First-principles data

scandium trialuminide (Al$_{3}$Sc) (space group Pm-3m, no. 221), vacancy-mediated migration of Zn, substituting for Al, as a complex with a vacant Al site; optB86b-vdW on r2SCAN geometries (remark: not checked against measurements; activation energies built on it missed their lab check); migration barrier (in all three dimensions) 0.95 eV; top of the highest hop in which the guest moves (above the lowest guest-vacancy pair) 0.80 eV
TiAlN$_{2}$ (space group I4$_{1}$/amd, no. 141), $\mathrm{Co_{i}}$ diffusion, ordered alloy; RPBE on r2SCAN geometries (remark: not checked against measurements); migration barrier (along [100]) 1.12 eV; migration barrier (in all three dimensions) 1.35 eV; solution energy at the highest saddle (against bulk Co) 6.90 eV
hafnium(III) nitride (HfN) (space group Fm-3m, no. 225), vacancy-mediated migration of Ni, substituting for N, as a complex with a vacant N site; optB86b-vdW on r2SCAN geometries (remark: not checked against measurements; activation energies built on it missed their lab check); migration barrier (in all three dimensions) 3.14 eV; top of the highest hop in which the guest moves (above the lowest guest-vacancy pair) 3.14 eV
diffusion of the Si self-interstitial in bulk CoSi2; rev-vdW-DF2 (remark: the same calculation in r2SCAN missed its lab check; the defect's lowest form includes an antisite, and might come apart); migration barrier 2.62 eV
Ti5Si3 (space group P63/mcm), Zn migration by the interstitial mechanism; PBEsol on r2SCAN geometries (remark: not checked against measurements); migration barrier (along [001]) 1.01 eV; upper bound on the migration barrier (in all three dimensions) 3.83 eV; solution energy at the highest saddle (against bulk Zn) 2.17 eV
the Rh vacancy on Si-terminated B20 RhSi(110), ideal cut, lowest-energy termination; GGA-PBEsol (remark: the same calculation in r2SCAN missed its lab check on pure metals' adatoms; a lower path may exist); migration barrier (along [001]) 2.37 eV; activation energy of diffusion, formation plus migration (along [001], stoichiometric crystal at 300 °C) 3.17 eV; migration barrier (across [001]) 2.39 eV; activation energy of diffusion, formation plus migration (across [001], stoichiometric crystal at 300 °C) 3.19 eV
cubic boron monoarsenide (space group F-43m, no. 216), $\mathrm{P_{i}}$ diffusion, path: the lowest for long-range travel, charge -1; GGA-PBEsol (remark: not checked against measurements); migration barrier 1.40 eV; migration volume (positive if pressure raises the barrier) 0.9 Å³; slope of the migration barrier with tensile biaxial strain in the (001) plane (minimum over orientations) -32 meV/%; slope of the migration barrier with tensile biaxial strain in the (001) plane (maximum over orientations) -1 meV/%; slope of the migration barrier with tensile strain under uniaxial stress along [110] (minimum over orientations) -128 meV/%; slope of the migration barrier with tensile strain under uniaxial stress along [110] (maximum over orientations) 97 meV/%
c-boron nitride, $\mathrm{V_{N}}$-mediated $\mathrm{As_{N}}$ diffusion, path: the lowest for long-range travel, charge +1; HSE (remark: not checked against measurements); migration barrier 7.27 eV; migration volume (positive if pressure raises the barrier) 3.6 Å³; slope of the migration barrier with tensile biaxial strain in the (001) plane (minimum over orientations) -384 meV/%; slope of the migration barrier with tensile biaxial strain in the (001) plane (maximum over orientations) 253 meV/%; slope of the migration barrier with tensile strain under uniaxial stress along [110] (minimum over orientations) -255 meV/%; slope of the migration barrier with tensile strain under uniaxial stress along [110] (maximum over orientations) 157 meV/%